[DFT (PBEsol)] aluminum titanate (space group Pnnm), constrained to the Al₂SiO₅ lattice: harmonic average of the effective mass of holes over crystal directions = 2.621 m_0
[r2SCAN meta-GGA] Hf₂N₂Se (space group P6₃/mmc), -0.8% equibiaxial strain in (0001): mean atomic volume = 14.7 Å3/atom
[HSE06 hybrid DFT] TaRu (space group P4/mmm), +1.5% uniaxial strain along [001]: mean density of states in a window of roughly ±0.2 eV centred on EF = 0.625 states/eV per atom, ⟨vF⟩ = 7.469 10⁵ m/s
[r2SCAN meta-GGA] Al₅Mn₄Ni (space group P4/mmm), -1% equibiaxial strain in (100): mean atomic volume = 12.9 Å3/atom